Task: estimate the LC-ωPBE-D3(BJ)/SMD//B3LYP-D4 with no outer waters and a literature proton hydration energy result for the aqueous equilibrium [Co(CH2N5)(H2O)5]⁺ ⇌ [Co(CH2N5)(OH)(H2O)3] + H2O + H⁺ (ligand, in any protonation state: 5-aminotetrazolate) (remark: the same calculation in ωB97M-V/SMD missed its lab check; the method's mean absolute error on like measurements is 4.1 log units).
Answer: pK_a at 25 °C 10.4